DFT results

LDA gives the (010) surface of monoclinic Ga$_{2}$Ge$_{2}$O$_{7}$ (P2$_{1}$/c) (film thickness 9.7 Å) an ionization energy of 8.05 eV.